monoclinic LiN3O4·2H2O (space group C2/c) was studied in r²SCAN+rVV10, where its bulk modulus equals 24 GPa.
Within r²SCAN+rVV10 shifted to the HSE06 gap, monoclinic C7H9N3O (space group P2_1/c) is found to have an onset of direct absorption at 1 per μm of 3.88 eV, a computed onset above band gap of 0.19 eV, an onset of direct absorption at 10 per μm of 3.89 eV, a direct absorption at 589 nm of 0.00 per μm and an efficiency of an ideal solar cell 0.5 μm thick by direct absorption of 0.1 %.
Within DFT (r2SCAN), tetragonal Sr2Au4In2Ga (space group I4/mmm) is found to have a nearest neighbours (Au–Ga) of 2.56 Å, a nearest neighbours (In–Ga) of 2.85 Å and a nearest neighbours (Sr–Au) of 3.33 Å.
Within DFT (r2SCAN), tetragonal La2VAgN (space group P4/mmm) is found to have a colour CIELAB (L*) of 77, a colour CIELAB (a*) of -1, a colour CIELAB (b*) of 5 and a colour CIELAB (C*) of 5.
Within DFT (r2SCAN), monoclinic Mn2VSe4 (space group C2/m) is found to have a site moments (Mn) of 4.13 μB and a site moments (V) of 2.15 μB.
YCuSe2 (space group P3m1) was studied in r²SCAN shifted to the HSE06 gap, where its computed onset above band gap equals 0.52 eV, its onset of direct absorption at 10 per μm equals 2.80 eV, its direct absorption at 589 nm equals 0.00 per μm and its efficiency of an ideal solar cell 0.5 μm thick by direct absorption equals 9.1 %.
Within DFT (r2SCAN), PtGaCrO6 (space group P42nm) is found to have a site moments (Pt) of -0.18 μB and a site moments (Cr) of 1.52 μB.
monoclinic LiAl(SeO4)2 (space group C2/m) was studied in DFT (r2SCAN), where its distance to the next valence band equals 0.38 eV.
tetragonal K5HBr4 (space group I4/mmm) was studied in DFT (r2SCAN), where its r2SCAN gap without the coupling equals 3.82 eV.
double perovskite Sr2LaBiO6 was studied in r²SCAN with spin–orbit coupling, where its valence spin splitting equals 0.00 meV, its valence spin splitting coefficient α equals 0.00 eV Å, its conduction spin splitting equals 0.00 meV and its conduction spin splitting coefficient α equals 0.00 eV Å.
AcTeI (space group Pmmn) was studied in r²SCAN+rVV10, where its electron mass within layers equals 0.66 m_e, its electron density of states mass equals 0.69 m_e, its effective density of conduction states at 300 K equals 1.4e+19 per cm³, its distance to the next conduction band equals 0.43 eV, its hole mass equals 0.43 m_e and its hole mass within layers equals 0.28 m_e.
Within r²SCAN+rVV10, monoclinic CsNb3SBr7 (space group P2_1/c) is found to have a mean Bader basin volume (Cs) of 36.4 Å³, a mean Bader basin volume (Nb) of 14.0 Å³, a mean Bader basin volume (S) of 20.0 Å³ and a mean Bader basin volume (Br) of 32.5 Å³.
Co2Ta4Se13 (space group C2/m) was studied in r²SCAN+rVV10, where its states at Fermi level with spin-orbit coupling equals 0.08 per eV per atom.
tetragonal PbSnSe2 (space group P4/mmm) was studied in r²SCAN+rVV10, where its states at the Fermi level equals 0.010 per eV per atom.
Within DFT (r2SCAN), tetragonal CuAuGa4 (space group P4/mmm) is found to have a computed band gap with spin-orbit coupling of 0.00 eV.
Within r²SCAN+U+rVV10, monoclinic TlMnInCl4 (space group P2_1/m) is found to have a field gradient Vzz (Tl) of -8.05 ×10²¹ V/m², a field gradient's asymmetry (Tl) of 0.64, a field gradient Vzz (Mn) of -1.33 ×10²¹ V/m², a field gradient's asymmetry (Mn) of 0.89, a quadrupole coupling size (Mn) of 10.6 MHz and a highest NQR line (Mn) of 2.87 MHz.
Within r²SCAN+rVV10, monoclinic Rb2(OH)Br (space group P2_1/m) is found to have an elastic constant (C44) of 18.1 GPa, an elastic constant (C55) of 6.5 GPa, an elastic constant (C66) of 4.7 GPa, an elastic constant (C15) of 2.0 GPa, an elastic constant (C25) of -2.5 GPa and an elastic constant (C35) of -3.6 GPa.
Within DFT (r2SCAN), cubic GdPd3 (space group Pm-3m) is found to have a plasma frequency of 4.52 eV, a rms Fermi velocity of 7.22 ×10⁵ m/s and a resistivity times mean free path of 17.7 ×10⁻¹⁶ Ω m².
Within DFT (r2SCAN), orthorhombic Y2MnCo2 (space group Immm) is found to have a formation energy of -0.08 eV/atom.
tetragonal FeAgGa (space group P4/nmm) was studied in DFT (r2SCAN), where its resistivity times mean free path along worst axis equals 15.9 ×10⁻¹⁶ Ω m² and its spin polarisation of current equals 55 %.
Within r²SCAN+rVV10, monoclinic RbBaInP2 (space group C2/m) is found to have a volume of 32.6 Å³/atom.
Within r²SCAN+rVV10, tetragonal AgGaSiSe4 (space group I-4) is found to have an electron mass (in the ab plane) of 0.19 m_e and an electron mass (along c) of 0.43 m_e.
Within DFT (r2SCAN), hexagonal TmPdSn (space group P-62m) is found to have a permittivity at 633 nm (ε1) of -2.7 and a permittivity at 633 nm (ε2) of 18.
CaPd3Sb (space group Imma) was studied in DFT (r2SCAN), where its interband ε2 (3 eV) equals 9.5 and its interband ε2 (5 eV) equals 4.9.